DFT results

[VASP (PBEsol with hybrid band edges)] MoS2:P (N_P = 10^18 cm⁻³, T_growth = 635 °C, anion share = 0.65) (remark: an upper limit): log10 of the compensating charge density in cm⁻³ = 12
[evGW0 from r²SCAN] tantalum oxide trifluoride (space group Cmcm, #63): evGW0 direct band gap = 6.30 eV